Simulation summary

indium nitride [P63mc, No. 186], 90° 1/3⟨1-100⟩ partial dislocation on the basal plane, Burgers vector 1/3⟨1-100⟩, line along ⟨11-20⟩, glide plane (0001), core structure: glide set, with the double-period reconstruction, dipole array with cores 17 Å apart by r²SCAN (remark: not checked against measurements; the cell has little or no gap, so it may not be converged) → d_min(In-N) at the N core 2.11 Å, d_max(In–N) at the N core 2.43 Å, smallest N-N bond distance at the N core 1.52 Å, largest N–N bond distance at the N core 1.54 Å